Computed values

Q: What does HSE give for Pt on Si's site next to S on Si's site in diamond cubic Si in Fd-3m (charge 0, spin 1, about C3v symmetry) (remark: the ground state is unsure; sensitive to the k-mesh)?
A: The spin population summed over all Pt atoms is 0.50 electrons, the spin population summed over all S atoms is 0.05 electrons and the spin population summed over all Si atoms is 1.46 electrons.